Computed values

1. MoFeB (Fmmm), +3% biaxial strain in the (001) plane, other dimensions held: SevenNet-0 (machine-learned potential) energy relative to the unstrained structure 22.58 meV/atom, ⟨σ$_∥$⟩ (tension positive) 10.31 GPa
2. Ba2 La2 Mn1 O6 (I4/mmm, #139), -1.5% uniaxial strain along [110]: PW91 maximum local spin moment 3.588 Bohr magnetons
3. LiAuSb (P4/nmm): DFT-LDA E$_f$ -0.20 eV atom⁻¹
4. ordered ZrSi$_{0.5}$Ge$_{0.5}$ (Pmmm, #47): DFT (PBE) (remark: without LO-TO splitting) highest Γ-point phonon frequency 315 1/cm